Simulation summary

| Compound | Space group | Case | Functional | Remark | Result |
|---|---|---|---|---|---|
| Ga2AlN3 | P-4m2 | neutral N vacancy (site 2 of 3), 48-atom cell, from the pure elements | DFT-HSE06 | doubtful: it includes the strain energy of another functional's geometry | formation energy 5.03 eV |
| tetragonal C₃Ta₂W | I4/mmm | (001) slab, 13.2 Å thick film | DFT-HSE06 | doubtful: it includes the strain energy of another functional's geometry | surface energy 1.38 J/m2 |
| L10 NiPt | - | tungsten-for-nickel substitution, 1-in-16 replacement | DFT-r2SCAN | - | density of states within about 0.4 eV of the Fermi level 1.005 states/eV per atom; spin polarisation near the Fermi level -58.75 %; net spin moment of the cell 17.87 μB; largest spin moment on one atom 1.019 μB |
| tetragonal HfN₄Sc₄ | I4/m | zirconium-for-hafnium substitution, 1-in-4 replacement | DFT-r2SCAN | - | lattice constant a 7.174 Å; lattice constant c 4.512 Å; mean distance from the doped site to its 4 nearest neighbours 2.255 Å; change in volume per atom 0.302 % |